First-principles data

## CdSnBiSb (Cm)
HISS results
volume: 36 Å³ per atom

## AgCuS (P63/mmc), on the lattice of NaCuS
HSE06 hybrid DFT results
density of states within about 0.2 eV of the Fermi level: 0.033 states/eV per atom